With SCAN, we obtain for SnSi<sub>2</sub> (110) in I4/mmm (11.8 Å film) a workfunction of 4.2 eV.
With PBE+D3(BJ), we obtain for a sheet of PbHfNP in R3m (1 layer) (remark: doubtful) a workfunction of 4.7 eV.
Calculations on a film, in (11-20) orientation, of BaSi<sub>2</sub> (about 10 Å thick) with WC yield a workfunction of 3.2 eV.
Calculations on a 2D sheet of Ge<sub>4</sub>H (with Br for the outermost H) with PBE+D3(BJ) yield a workfunction of 5.5 eV.
Calculations on the (100) surface of PdAg2 in C2/m (4.2 Å film) with DFT-PBEsol yield a workfunction of 4.6 eV.
With DFT-PBEsol, we obtain for Zr<sub>2</sub>HfN<sub>3</sub> (100) in C2/m (6.9 Å film) a workfunction of 2.5 eV.
Calculations on PbAu<sub>2</sub>Ca<sub>2</sub> (100) in P4/mbm (11.9 Å film) with DFT-PBEsol yield a workfunction of 3.0 eV.
With DFT-PBE, we obtain for Nb substituting for W in a sheet of WTe2 (8.33% Nb) a workfunction of 4.5 eV.